Crystal	Symmetry	Case	Method	Result
calcium bismuth niobium oxide Ca2BiNbO6	C2/m	-2% uniaxial strain along [010]	HSE06	electron effective mass m* 0.48 m_e
fluorite-type PtSn2	Fm-3m	+6.75% shear strain between [110] and [001]	HSE06	calculated energy band gap 0.00 eV